Simulation summary

Within r2SCAN, ScZrCoSi2 in C2/m, monoclinic (remark: the magnetic order is undecided) is found to have a highest magnetic moment on any atom of 0.63 Bohr magnetons, a μ_0M_s of 0.07 T, a magnitude of the spin polarization at the Fermi level of 27 % and a magnetic energy difference ΔE = E_other − E_FM (lowest-energy other order) of 0.0 meV per magnetic atom.
CoSnF6 (01-12) in R-3, rhombohedral was studied in r2SCAN, where its IP equals 7.47 eV.
Within HSE06, AgIn3Sb2Te2 in P-4m2, tetragonal is found to have a calculated minimum direct band gap of 0.45 eV.
Within r2SCAN, RhCu2Al7 in P4/mnc, tetragonal is found to have a formation energy from the elements of -0.40 eV per atom.
BiZrO4 in P-1 was studied in HSE06, where its calculated minimum direct band gap equals 2.51 eV, its crystal density equals 7.64 g cm⁻³ and its energy above the lowest-energy combination of other phases equals 57 meV/atom.
AgCuZnSnSe4 in I-4, tetragonal was studied in r2SCAN, where its cell volume per atom equals 24.6 A^3/atom.
LuAM (Lu4Al2O9) was studied in r2SCAN, where its crystal density equals 7.70 g cm⁻³, its energy above the lowest-energy combination of other phases equals 41 meV/atom and its atomization energy per atom equals 7.00 eV per atom.
Within r2SCAN, InAlP2 in P-4m2, tetragonal is found to have a r2SCAN electronic dielectric constant of 8.34.
Within derived from AMSET without the carriers' screening of phonons (r²SCAN's bands fitted to HSE06's, with spin-orbit coupling), and from the phonons' Boltzmann equation (r²SCAN+rVV10), Cd5Te4S in R3m, rhombohedral is found to have a ZT_max (n-type, T = 600 K, κ_ph scaled from 300 K) of 0.148.
Within HSE06 with spin-orbit coupling where it matters, averaged at 300 K, over all directions, ZnBe2S3 in Fdd2 is found to have a ⟨m_h*⟩ (HSE06) of 0.82 m0.
orthorhombic CaHfO3 in Pnma (gap: HSE06, wavelength: 589, thickness: 500) was studied in r²SCAN with independent particles and HSE06's gap, where absorption reaches 1 per μm, where its absorption onset (α = 1 μm⁻¹) equals 6.28 eV.
Li2ZnSiTe4 in I-42m, tetragonal was studied in r²SCAN+rVV10, where its electron density-of-states effective mass equals 0.44 m0, its hole density-of-states effective mass equals 3.14 m0, its minimum interband spacing to the next-higher band over near-edge electron states equals 1.05 eV, its m*_e along the lightest axis equals 0.25 m0, its largest principal value of the conduction-band effective mass tensor equals 0.32 m0 and its energy separation between the CBM and the opposite-spin conduction band edge equals 0.00 eV.
Within r2SCAN, Eu-123 (Ba2EuCu3O7) is found to have a cell volume per atom of 13.4 A^3/atom.
The (1 0 -2) surface of cryolite (Na3AlF6) was studied in r²SCAN+rVV10 (remark: perhaps lowered by a distortion), where its surface energy per unit area equals 0.65 J/m2.
Within r²SCAN, with HSE06's ε∞, Ba5V3O13 in P63/m is found to have a static relative permittivity of 10.4.
RbZnBr3 in Cmc21 (start: r²SCAN) was studied in G0W0@r²SCAN, where its smallest direct quasiparticle gap from G0W0 on top of r2SCAN equals 6.16 eV and its difference between the direct and fundamental band gaps (G0W0 from r2SCAN) equals 0.00 eV.
Within r2SCAN, TaZnAl (0 1 0) in Amm2, orthorhombic is found to have a surface energy per unit area of 2.10 J/m2.
TiSnS2 (01-18) in R-3m, rhombohedral was studied in r2SCAN, where its surface energy per unit area equals 0.39 J/m2.
Within r²SCAN+rVV10, at 300 K with vibrations, ZnGaAsS in R3m, rhombohedral is found to have a vibrationally corrected r²SCAN volume at 300 K of 21.20 A^3/atom.
Cu2CdSiSe3S in Cm, monoclinic was studied in r2SCAN, where its phononic thermal conductivity κ_ph parallel to the crystallographic a axis at 300 K from the BTE at the r2SCAN level equals 3.47 W/(m K), its κ_L along b at 300 K (r2SCAN, phonon BTE) equals 3.33 W/(m K), its phonon thermal conductivity along the c axis at 300 K from r2SCAN Boltzmann transport calculations equals 3.12 W/(m K), its phonon MFP at 50% of cumulative κ_L at 300 K from the Boltzmann transport equation with r2SCAN equals 136.8 nm, its isotopically pure average lattice thermal conductivity at 300 K (r2SCAN, BTE) equals 3.27 W/(m K) and its fractional four-phonon contribution to the inverse lifetime of heat-carrying phonons at 300 K from Boltzmann transport theory at the r2SCAN level equals 14.3 %.
Within HSE06, Ag2TcCl6 in R-3, rhombohedral is found to have a calculated minimum direct band gap of 2.69 eV and a calculated band gap with SOC of 2.60 eV.
Within r2SCAN, Mn5C2 in C2/c is found to have a formation energy from the elements of 0.00 eV per atom.
Within r2SCAN, TaVB3 in Cmcm is found to have a magnetic moment per atom of 0.00 μB/atom.
K3SbSe4 (01-12) in R3c, rhombohedral was studied in r²SCAN+rVV10, where its surface energy per unit area equals 0.38 J/m2.
As measured, Cu4GeS4 (P21/c) has a density of 4.789 g/cm³ (single crystal, calculated from X-ray cell). Within r2SCAN, Cu4GeS4 in P21/c, monoclinic is found to have a crystal density of 4.83 g cm⁻³, an energy above the lowest-energy combination of other phases of 55 meV/atom and an atomization energy per atom of 3.80 eV per atom.
Within Boltzmann equation in r²SCAN, BaMgCoN2 in C2/m, monoclinic is found to have a wave-like tunneling fraction of the lattice thermal conductivity at 300 K calculated with r2SCAN of 2.96 % and a r2SCAN average phonon linewidth-to-frequency ratio at 300 K of 2.4 %.
Nb5Si3 in I4/mcm, tetragonal was studied in r2SCAN, where its ρ(300 K) for 8 nm × 8 nm wire (r2SCAN, SOC-corrected where applicable) equals 42.9 μΩ-cm, its τ_Drude (300 K, r2SCAN, SOC-corrected where applicable) equals 13.8 fs, its Ziman resistivity ρ_e-ph at T = 77 K (r²SCAN plus SOC correction, if any) equals 2.73 μΩ-cm, its unscreened free-carrier plasma energy (r2SCAN meta-GGA, any SOC correction included) equals 3.73 eV, its phonon-limited TCR at 300 K equals 0.388 % per K and its resistivity anisotropy ρ_max/ρ_min (r2SCAN, with any spin-orbit correction) equals 1.09.
Within an NMR calculation (GIPAW in PBEsol), Sr2P2S6 in P21/c, monoclinic (element: P) is found to have a greatest NMR chemical shielding span of phosphorus-31 of 28 ppm.
Within r²SCAN+rVV10, calibrated, Sn2P2S6 in P21/c is found to have a δ_IS(¹¹⁹Sn) of 3.90 mm/s.
Within HSE06, In6TeO12 in R-3, rhombohedral is found to have a N_v*K* (electrons, HSE06) of 1, a minimum eigenvalue of the electron effective mass tensor at the HSE06 level of 0.22 m0, a maximum eigenvalue of the electron effective mass tensor at the HSE06 level of 0.24 m0, an assured n-type complexity factor calculated with the HSE06 hybrid functional of 1, an assured m*_DOS,e (HSE06) of 0.23 m0 and a minimum direct CB1–CB2 splitting near the CBM (HSE06, up to 5 eV) of 3.86 eV.
ZnMnAl4S8 in P-4, tetragonal was studied in r²SCAN+rVV10, where its phonon MFP at 50% of cumulative κ_L at 300 K from the Boltzmann transport equation with r2SCAN equals 127.9 nm and its fractional four-phonon contribution to the inverse lifetime of heat-carrying phonons at 300 K from Boltzmann transport theory at the r2SCAN level equals 7.0 %.
Within HSE06, Ti(SeO3)2 in P21/c is found to have a calculated VBM–CBM gap of 4.03 eV.